First-principles data

Crystal; Space group; Case; Functional; Remark; Isotropic hyperfine parameter a(⁶⁹Ga) [MHz]; ⁶⁹Ga anisotropic hyperfine parameter b (A∥ = a + 2b) [MHz]
GaN; -; iron interstitial, charge +1, spin 3/2, about C3v symmetry, nucleus: Ga with 4 N at 1.94 to 1.95 Å, 4.04 Å from the atom with the most spin, mean of 3 alike; HSE; the isotropic part lacks core polarization; 30.3; 1.48
InGaZnO4; P2/m; Re on Ga's site, Ga and Zn ordered in rows, charge +3, spin 1/2, about Cs symmetry, nucleus: Ga with 4 O at 1.84 to 1.93 Å, 3.29 Å from the atom with the most spin; HSE; the isotropic part lacks core polarization; 63.6; 3.47
β-Ga2O3; -; gallium self-interstitial, charge +2, spin 1/2, about Cs symmetry, nucleus: Ga with 4 O at 1.82 to 2.13 Å and 1 Ga at 2.49 Å, part of the defect and with the most spin; r2SCAN on HSE06 geometries; "this charge is never the stable one; the isotropic part lacks core polarization; in a test radical the isotropic part was over 25% off the all-electron value"; 2133; 67.8